With TASK, we obtain for PrTeCl in P4/nmm, No. 129 a magnetization M of 0.7 Bohr magnetons per atom.
With LDA, we obtain for Fe₃PtO in Pm3̄m, No. 221 (spins 120° order) a magnetization M of 0.0 Bohr magnetons per atom.
Calculations on Co₃GeSi in Cmcm, No. 63 (-2.4% biaxial strain in the (001) plane, other dimensions held) with AM05 yield a magnetization M of 0.2 Bohr magnetons per atom.
With PBEsol, we obtain for trimanganese silicide in Fm3̄m, No. 225 (remark: doubtful) a magnetization M of 0.3 Bohr magnetons per atom.